Ca<sub>5</sub>Au<sub>4</sub>In [P4/mmm], (110) surface, 10.1 Å thick film by HSE06 -> density of states within about 0.2 eV of the Fermi energy 0.497 states/eV per atom
Zr<sub>6</sub>CoCl<sub>15</sub> [Im-3m] by r2SCAN -> lattice constant a 10.25 Å